Computed values

Q: What does one-shot HSE06 on r2SCAN+rVV10 orbitals and geometries give for an isolated slab with 8 metal-atom layers built from bulk ferroelectric Pca21 ZrO$_{2}$ in the (001) orientation (polarization along c, 1 F⁻ adsorbed on the positive surface and 1 O replaced by F on the negative surface per 27 Å² cell) (remark: not checked against measurements; the k-mesh can miss a band edge)?
A: The electron affinity (from the bulk band edge, polarization's positive face) is 1.77 eV and the electron affinity (from the bulk band edge, polarization's negative face) is 2.70 eV.